First-principles data

1. Hf2TiSe6 (space group P-3m1): r²SCAN+D3(BJ) atomic volume 24.0 Å^3/atom